First-principles data

With DFT (r2SCAN), we obtain for YPd3 on ZnO(0001) an interfacial energy γ of -1.21 J/m^2.
With DFT (r2SCAN), we obtain for 4H-SiC(000-1) contacted by Ta2AlC an interfacial energy γ of 0.61 J/m^2.
With DFT (r2SCAN), we obtain for N-terminated diamond(001) contacted by tantalum monoboride an interfacial energy γ of 3.27 J/m^2.
With DFT (r2SCAN), we obtain for AlGaAs2(001) contacted by AuGa an interfacial energy γ of 0.79 J/m^2.
Calculations on Ga2AsSb(110) contacted by YIr with DFT (r2SCAN) yield an interfacial energy γ of -0.21 J/m^2.
With DFT (r2SCAN), we obtain for silicon(001) contacted by titanium monosilicide, with Y segregation an interfacial energy γ of 1.22 J/m^2.
Calculations on RhSi on AlN(0001) with DFT (r2SCAN) yield an interfacial energy γ of 2.16 J/m^2.
With DFT (r2SCAN), we obtain for silicon(111) contacted by yttrium monosilicide, with Er segregation an interfacial energy γ of 0.24 J/m^2.
With DFT (r2SCAN), we obtain for AuSn on BAs(110) an interfacial energy γ of 1.12 J/m^2.
Calculations on Pb on N-terminated diamond(111) with DFT (r2SCAN) yield an interfacial energy γ of 3.20 J/m^2.
With DFT (r2SCAN), we obtain for 6H-SiC(0001) contacted by tantalum trialuminide an interfacial energy γ of 1.68 J/m^2.
With DFT (r2SCAN), we obtain for zinc oxide (0001) contacted by CaPb3 an interfacial energy γ of -1.18 J/m^2.
Calculations on boron arsenide (001) contacted by molybdenum monoboride with DFT (r2SCAN) yield an interfacial energy γ of 1.65 J/m^2.
Calculations on β-Ga2O3(100) contacted by palladium silicide with DFT (r2SCAN) yield an interfacial energy γ of 1.85 J/m^2.
With DFT (r2SCAN), we obtain for β-Ga2O3(001) contacted by NbAu2 an interfacial energy γ of -0.66 J/m^2.
With DFT (r2SCAN), we obtain for indium phosphide (001) contacted by AuZn an interfacial energy γ of 0.56 J/m^2.